First-principles data

[PBEsol] Sr₄RhTaO₈ (space group C2/m), +6.75% shear deformation between [100] and [010]: mean nearest-neighbour (NN) spacing = 2.112 angstrom, min. Ta–1NN distance = 1.939 angstrom, largest Ta–ligand distance in the first coordination shell = 1.993 angstrom
[PBE] AlIn₂GaO₆ (space group R3), in the unit cell of ScIn₂GaO₆: mean nearest-neighbour (NN) spacing = 2.001 angstrom, ⟨d_NN⟩ (Al site, 6-fold coordination) = 2.030 angstrom
[LDA] ilmenite-type MgGeO3 (space group R-3), on the lattice of MgTiO3: mean nearest-neighbour (NN) spacing = 1.909 angstrom, ⟨d_NN⟩ (Ge site, 6-fold coordination) = 1.917 angstrom
[PBE] CsKClI (space group R3m), +2.25% shear deformation between [11̄00] and [0001]: mean nearest-neighbour (NN) spacing = 3.404 angstrom, min. K–1NN distance = 3.294 angstrom, largest K–ligand distance in the first coordination shell = 3.576 angstrom